Simulation summary

formula; space group; case; theory; atomic volume [Å3/atom]
NiTlTe; C2/m; -; hybrid DFT (HSE06); 25.8
Sc4SnTe3; Pm-3m; -; DFT (r2SCAN); 25.5
Bi3InS6; R3m, no. 160; 1.5 GPa; rev-vdW-DF2; 24.3
Li5RhO4; C2/m; -; DFT (r2SCAN); 9.9
Sc2TiZnN; P4/mmm, no. 123; -3% uniaxial deformation along [001]; DFT (LDA); 14.7
CdHg4Se5; I-4, no. 82; -3% biaxial strain parallel to (001); DFT (r2SCAN); 29.0
manganese aluminum (MnAl); Pm-3m, no. 221; +0.75% uniaxial deformation along [111]; WC; 12.5
TaNb9; P4/mmm; -; MACE-MPA-0 (machine-learned potential); 18.3